LAK on r2SCAN geometries predicts that an O atom (bonded to 1 In and 3 Zn at 1.95 to 2.16 Å) in amorphous multicomponent oxide with In, Ga and Zn cations in a mole ratio of 1:3:6 (defect-free, melt-quenched sample 5) (remark: such values missed their lab check; a learned potential made the glass) has a ¹⁷O quadrupolar coupling constant C_Q of 1.97 MHz. LAK on r2SCAN geometries gives an O atom (bonded to 2 Ga and 1 Zn at 1.81 to 2.01 Å) in Ga-Zn-O in the amorphous phase (Ga:Zn at. ratio 2:1) (defect-free, melt-quenched sample 5) (remark: such values missed their lab check; a learned potential made the glass) a ¹⁷O quadrupolar coupling constant C_Q of 5.04 MHz. LAK on r2SCAN geometries gives an O atom (bonded to 4 Zn; 2.95 Å from the defect) at an O vacancy holding one H (charge +1; as H on metal; the missing O was bonded to 1 In and 3 Zn; nearest metals Zn at 2.0 Å, Zn at 2.2 Å, In at 2.6 Å, Zn at 2.7 Å and Zn at 3.2 Å) in In-Zn-O in the amorphous phase (In:Zn at. ratio 1:5) (remark: such values missed their lab check; a learned potential made the glass) a ¹⁷O quadrupolar coupling constant C_Q of -0.84 MHz. HSE06 on r2SCAN geometries gives an O atom (bonded to 2 In and 1 Ga; 2.63 Å from the defect) at an O vacancy holding two H (charge +2; as one H on metal and a hydroxyl; the missing O was bonded to 3 In; nearest metals In at 2.1 Å, In at 2.1 Å, In at 2.2 Å, In at 3.0 Å and In at 3.5 Å) in amorphous In-Ga-Zn oxide (In:Ga:Zn = 4:1:1) (remark: such values missed their lab check; a learned potential made the glass; the structure isn't a minimum in HSE06) a ¹⁷O quadrupolar coupling constant C_Q of 6.32 MHz.